Calculated properties

With r²SCAN, we obtain for orthorhombic GeF2 (Cmc2_1) a formation enthalpy of -2.13 eV per atom. In experiments on GeF2 (P212121), the formation enthalpy is -157.35 kcal/mol, or -2.2745 eV/atom (298 K). Calculations on orthorhombic LiNiPO4 (Imma) with r2SCAN+U yield a formation enthalpy of -2.21 eV per atom. Calculations on orthorhombic Rb2NaGaAs2 (Pccm) with rev-vdW-DF2 yield a formation enthalpy of -0.53 eV per atom. Calculations on rhombohedral Ca2Ag3Al14 (R-3m) with r²SCAN yield a formation enthalpy of -0.08 eV per atom.